PBE0-D3(BJ) on r2SCAN+rVV10 geometries run on a-C:H network whose H atomic fraction is 36% (represented by C96H54), over 5 realizations of a 150-atom cell (remark: the glass is a bond-switching model) finished: computed median gap at Γ with tail states = 3.52 eV